Na$_{5}$GaGe$_{2}$ in No. 11 | HSE06 with spin–orbit coupling | thermoelectric power of the undoped crystal along its lowest-resistivity direction at room temperature: -377 uV/K | thermoelectric power of the undoped crystal along its lowest-resistivity direction at 600 K: -292 uV/K | thermoelectric power of the undoped crystal along its lowest-resistivity direction at 900 K: -234 uV/K | undoped Seebeck coefficient along the second-best conducting direction at room temperature: -536 uV/K | undoped Seebeck coefficient along the second-best conducting direction at 600 K: -230 uV/K | undoped Seebeck coefficient along the second-best conducting direction at 900 K: -176 uV/K
SrSnOTe in No. 62 | HSE06 with spin–orbit coupling | intrinsic Seebeck coefficient at 900 K: 68 uV/K
SrTe$_{2}$ in No. 140 | HSE06 with spin–orbit coupling | intrinsic Seebeck coefficient at 600 K: -10 uV/K | intrinsic Seebeck coefficient at 900 K: -19 uV/K
Nb2Co2GaBi in I-42d | r2SCAN with spin–orbit coupling (remark: The undoped crystal's own electrons and holes change the coefficient by 10 μV/K or more up to 10¹⁹ per cm³ at 900 K, and the second set's often at heavier doping and lower temperature too. Those values hang on the gap, and on giving electrons and holes the same relaxation time. HSE06 gives these bands a gap of 1.25 eV) | intrinsic Seebeck coefficient at 600 K: -34 uV/K | intrinsic Seebeck coefficient at 900 K: -112 uV/K